DFT results

| Formula | Symmetry | Case | Theory | Remark | Result |
|---|---|---|---|---|---|
| beta-N$_{4}$Si$_{3}$ | P6$_{3}$/m | rhenium-on-silicon substitution, total spin moment of 1 μB in the -4 charge state and 2 μB in the -5 charge state, with a metastable structure in the -5 charge state | DFT-r2SCAN | one charge is never the lowest (negative U); an unsure charge correction; one charge would lose its carrier to a band; such values missed their lab check | emission linewidth at 0 K for hole capture by the -5 charge state 0.46 eV |
| wurtzite GaN | - | tungsten-on-gallium substitution, spin magnetic moments of 0 and 1 μB in charge states +3 and +2, respectively | HISS | such values missed their lab check | full width at half maximum of the emission band at 0 K for electron capture at charge +3 0.46 eV; emission linewidth at 0 K for hole capture by the +2 charge state 0.48 eV |
| monoclinic HfO$_{2}$ | - | niobium-on-hafnium substitution complexed with a vacant oxygen site, O site type: 3 × Hf at mean 2.08 Å, spin polarization 0 μB at q = +3 and 1 μB at q = +2 | HISS | the pair isn't bound at some charges; the host also self-traps holes; such values missed their lab check | emission linewidth at 0 K for hole capture by the +2 charge state 0.57 eV |
| HfZrO4 | Pc | Mn on Hf's site, net spin 2 μB at charge +1 and 3 μB at charge 0 | HISS | the spin is unsure; may be a broken-symmetry spin state; such values missed their lab check | full width at half maximum of the emission band at 0 K for electron capture at charge +1 0.52 eV |
| monoclinic GaInO$_{4}$Zn | P2/m | gallium–oxygen divacancy, ordered cations, at the O site with nearest neighbours 2 Ga + 2 Zn (d$_{avg}$ = 1.99 Å), spin moment 1 μB in the 0 charge state and 0 μB in the -1 charge state | DFT-HSE06 | such values missed their lab check | full width at half maximum of the emission band at 0 K for electron capture at charge 0 0.50 eV |
| 4H-SiC | P63mc | interstitial B, net spin 1 μB at charge +2 and 0 μB at charge +1 | HISS | such values missed their lab check | full width at half maximum of the emission band at 0 K for electron capture at charge +2 0.40 eV; emission linewidth at 0 K for hole capture by the +1 charge state 0.55 eV |
| Si-I | - | substitutional selenium dopant complexed with an oxygen interstitial, spin magnetic moments of 0 and 1 μB in charge states +2 and +1, respectively | DD-r2SCAN | such values missed their lab check | full width at half maximum of the emission band at 0 K for electron capture at charge +2 0.08 eV; emission linewidth at 0 K for hole capture by the +1 charge state 0.09 eV |
| Si2N2O | Cmc21 | vacancy of N, net spin 0 μB at charge -1 and 1 μB at charge -2 | HISS | such values missed their lab check | emission linewidth at 0 K for hole capture by the -2 charge state 0.64 eV |
| beta-Ga2O3 | C2/m | Li on Ga's site, on the Ga site with 6 O neighbours at a mean 2.00 Å, net spin 1 μB at charge -1 and 0 μB at charge -2, in a metastable form at charge -1 | HISS | the host also self-traps holes; such values missed their lab check | emission linewidth at 0 K for hole capture by the -2 charge state 0.54 eV |
| corundum (Al$_{2}$O$_{3}$) | - | ruthenium interstitial, total spin moment of 1 μB in the +3 charge state and 0 μB in the +2 charge state, with a metastable structure in the +2 charge state | DD-r2SCAN | such values missed their lab check | full width at half maximum of the emission band at 0 K for electron capture at charge +3 0.76 eV; emission linewidth at 0 K for hole capture by the +2 charge state 0.74 eV |
| alpha-quartz O$_{2}$Si | - | carbon-on-oxygen substitution complexed with a hydrogen interstitial, spin magnetic moments of 0 and 1 μB in charge states +1 and 0, respectively | DD-r2SCAN | such values missed their lab check | full width at half maximum of the emission band at 0 K for electron capture at charge +1 0.68 eV; emission linewidth at 0 K for hole capture by the 0 charge state 0.67 eV |
| zincblende GeSi | F-43m | cobalt interstitial, ordered compound, not a random alloy, M$_{tot}$(q = +1) = 2 μB, M$_{tot}$(q = 0) = 3 μB | DFT-HSE06 | such values missed their lab check | full width at half maximum of the emission band at 0 K for electron capture at charge +1 0.04 eV; emission linewidth at 0 K for hole capture by the 0 charge state 0.04 eV |
| 2H-AlN | - | carbon interstitial, total spin moment of 2 μB in the 0 charge state and 1 μB in the -1 charge state, with a metastable structure in the 0 charge state | DFT-r2SCAN | the spin is unsure; such values missed their lab check | emission linewidth at 0 K for hole capture by the -1 charge state 0.56 eV |